r2SCAN+SOC run on NiAs-type aluminium arsenide, zinc-on-aluminum substitution, 1 out of 18 finished: density of states within about 0.4 eV of the Fermi level = 0.229 states/eV per atom